DFT results

DFT (r2SCAN) run on ilmenite-type ZnGeO3 (R-3) finished: formation energy = -1.76 eV per atom